Q: What does PBE+D3(BJ) give for Ti4S2Se3Te3 in #156 (remark: without LO-TO splitting)?
A: The highest zone-center phonon is 363 cm⁻¹.

Task: estimate the LDA result for cubic AlP (uniaxially strained by -0.75% along [001]) (remark: without LO-TO splitting).
Answer: highest zone-center phonon 441 cm⁻¹
In the lab, unstrained AlP (F-43m) shows a zone-centre TO phonon of 54.3 meV.

Task: estimate the PET-OMat-S (machine-learned potential) result for Mo2NbTaC2 in #156 (remark: without LO-TO splitting).
Answer: highest zone-center phonon 633 cm⁻¹

Task: estimate the PBE+D3(BJ) result for a two-dimensional crystal of GaInSSe (strained +3% along both in-plane axes) (remark: without LO-TO splitting).
Answer: highest zone-center phonon 283 cm⁻¹

Task: estimate the MACE-MPA-0 (machine-learned potential) result for Zn3Cs2N2Se in #191 (remark: without LO-TO splitting).
Answer: highest zone-center phonon 678 cm⁻¹

Q: What does LDA give for NaTlI2 in #123 (fixed TlInI2 cell) (remark: without LO-TO splitting)?
A: The highest zone-center phonon is 109 cm⁻¹.

Task: estimate the PBE+D3(BJ) result for Ge2CO2 in #119 ((001) in-plane biaxial strain of -3%) (remark: without LO-TO splitting).
Answer: highest zone-center phonon 822 cm⁻¹

Q: What does PBE+D3(BJ) give for SnHfS4 in #164 (under 0.5 GPa) (remark: without LO-TO splitting)?
A: The highest zone-center phonon is 358 cm⁻¹.